Simulation summary

[DFT (PBEsol)] MoCrC in P3m1: elastic Debye temperature = 645.9 K
[r2SCAN meta-GGA] monoclinic CGe2Si9Sn2 in Cm, #8: elastic Debye temperature = 474.9 K